DFT results

Crystal	Space group	Functional	Theoretical bandgap energy [eV]
rhombohedral HgRh2Na4Si	No. 160	optB88-vdW	0.0